{"formula": "P-AuBr", "case": "-2.4% biaxial strain in the (001) plane", "xc": "hybrid DFT (HSE06)", "calculated band gap [eV]": 2.0}